First-principles data

| compound | space group | functional | density [g/cm³] | states at Fermi level [per eV per atom] |
|---|---|---|---|---|
| Pt₂CoO₃ | C2 | r2SCAN+U | 12.08 | 0.094 |